formula  case  method  effective coordination number of barium  mean bond length around Ba [Å]  effective coordination number of zirconium  mean bond length around Zr [Å]  effective coordination number of oxygen  mean bond length around O [Å]
Ba:ZrO₂ in the antipolar Pbca phase, 3.12 cation% Ba, with compensating V_O on 1.56% of O sites  εxx = εyy = -3% referred to the polar phase's (111) plane, this phase's own lowest-energy orientation, one SQS realization, Zr₃₁BaO₆₃  r²SCAN+rVV10  7.1  2.613  6.7  2.126  3.3  2.126